{"formula": "hexagonal ZrRh2", "sg": "P63/mmc", "xc": "r²SCAN", "electrical resistivity at 300 K [μΩ·cm]": 28.4}
{"formula": "hexagonal YZnGa", "sg": "P63mc", "xc": "GGA-PBEsol", "C33 [GPa]": 126.3, "C44 [GPa]": 78.91, "Poisson's ratio (Hill)": 0.187, "isotropic aggregate V_P [km/s]": 5.159, "transverse wave speed c_T in a polycrystalline solid [km/s]": 3.201, "Debye temperature Θ_D from the average sound velocity [K]": 391.2}
{"formula": "trigonal ordered Mg0.25Hg0.75S", "sg": "P3m1", "case": "[1-100]–[0001] shear strain: +2.25%", "xc": "HSE", "lowest ω_opt(Γ) (< 0 if imaginary) [cm-1]": 24.34}
{"formula": "trigonal PdAuIn2", "sg": "P-3m1", "case": "(0001) in-plane biaxial strain of -3%", "xc": "r²SCAN-L", "calculated bandgap energy [eV]": 0.00}
{"formula": "orthorhombic Rh3Pd3Zn3InGa2", "sg": "Cmm2", "xc": "MACE-MPA-0 (machine-learned potential)", "remark": "without LO-TO splitting", "highest phonon wavenumber at q = 0 (without LO–TO splitting) [cm-1]": 213}
{"formula": "orthorhombic CsRb2MgBr5", "sg": "Immm", "case": "+1.5% equibiaxial strain in (100), other strain components zero", "xc": "mBEEF", "E_strained − E_unstrained [meV/atom]": 1.701, "half-trace of the in-plane stress tensor (compression negative) [GPa]": 0.586}
{"formula": "TaTi2Ru3", "sg": "P4/mmm", "xc": "OFR2", "density of states N(E) averaged over approximately E_F ± 0.2 eV [states/eV per atom]": 0.604}
{"formula": "orthorhombic ordered KNa0.5Li0.5Te0.25Se0.75", "sg": "Fmm2", "xc": "r²SCAN", "mean clamped-ion dielectric constant": 3.702, "mean long-wavelength refractive index": 1.924}
{"formula": "rhombohedral ordered Cd0.8Hg0.2S", "sg": "R3m", "xc": "TASK", "electron effective mass m* [m_0]": 0.19}
{"formula": "monoclinic CaCdC4N4S4", "sg": "C2", "xc": "GGA-PBEsol", "remark": "doubtful: two programs disagree under PBEsol", "orientationally averaged effective hole mass (harmonic average) [m_0]": 4.800}
{"formula": "trigonal ordered TiSi0.5Ge1.5", "sg": "P3m1", "xc": "r²SCAN", "remark": "without LO-TO splitting", "highest phonon wavenumber at q = 0 (without LO–TO splitting) [cm-1]": 368}
{"formula": "trigonal Ba3SrNb2O9", "sg": "P-3m1", "xc": "HSE06+BSE", "E_b^exc of the direct-exciton ground state [eV]": 0.733, "E_X (lowest bright state) [eV]": 3.958, "BSE refractive index at 589 nm": 2.204}